Calculated properties

## PdTe2(0001) on WSe2(0001)
r²SCAN+rVV10 with HSE06 band edges results
remark: this method failed a lab check: a barrier's change between two metals on one substrate
electron barrier height: 1.06 eV
hole barrier height: 0.359 eV

## Be on ZnS(001)
r²SCAN with HSE06 band edges results
remark: this method failed a lab check: a barrier's change between two contacts on one III–V crystal; this method failed a lab check: a barrier's change between two nitrides or other such compounds on Si or Ge
electron barrier height: 0.946 eV
hole barrier height: 2.41 eV

## Ta2N(10-10) on SnO2(100), fit 2
r²SCAN+rVV10 with HSE06 band edges results
remark: this method failed a lab check: a barrier's change between two metals on one substrate
electron barrier height: -0.447 eV
hole barrier height: 3.30 eV

## LaSi2/BP(001) contact
r²SCAN with HSE06 band edges results
remark: this method failed a lab check: a barrier's change between two contacts on one III–V crystal; this method failed a lab check: a barrier's change between two nitrides or other such compounds on Si or Ge
electron barrier height: 0.845 eV
hole barrier height: 1.10 eV

## In(001) on Ba2PCl(10-14)
r²SCAN+rVV10 with HSE06 band edges results
remark: this method failed a lab check: a barrier's change between two metals on one substrate
electron barrier height: 0.679 eV
hole barrier height: 1.14 eV

## Pt(111) contact to single-layer ZrSe2
r²SCAN+rVV10 with HSE06 band edges results
remark: the sheet didn't stay whole; this method failed a lab check: a barrier's change between two contacts, against spectra
electron barrier height: 0.506 eV
hole barrier height: 0.536 eV

## Au(111) on Li3Sb(110), fit 3
r²SCAN+rVV10 with HSE06 band edges results
remark: this method failed a lab check: a barrier's change between two metals on one substrate
electron barrier height: 0.585 eV
hole barrier height: 0.443 eV

## Au(111) contact to single-layer GaS
r²SCAN+rVV10 with HSE06 band edges results
remark: this method failed a lab check: a barrier's change between two contacts, against spectra
electron barrier height: 0.866 eV
hole barrier height: 2.41 eV

## C2/m Ni3Sn4(100) on Pmc21 AlGaN2(010) [wurtzite (10-10)]
r²SCAN+rVV10 with HSE06 band edges results
remark: this method failed a lab check: a barrier's change between two metals on one substrate
electron barrier height: 2.23 eV
hole barrier height: 2.16 eV

## Au(111) on SrMg2Sb2(0001)
r²SCAN+rVV10 with HSE06 band edges results
remark: this method failed a lab check: a barrier's change between two metals on one substrate
electron barrier height: 0.715 eV
hole barrier height: 0.579 eV

## Fm-3m Co(111) on R-3c InF3(0001)
r²SCAN+rVV10 with HSE06 band edges results
remark: this method failed a lab check: a barrier's change between two metals on one substrate
electron barrier height: 0.980 eV
hole barrier height: 5.46 eV

## Li(110) on B(10-11)
r²SCAN+rVV10 with HSE06 band edges results
remark: this method failed a lab check: a barrier's change between two metals on one substrate
electron barrier height: 1.25 eV
hole barrier height: 0.798 eV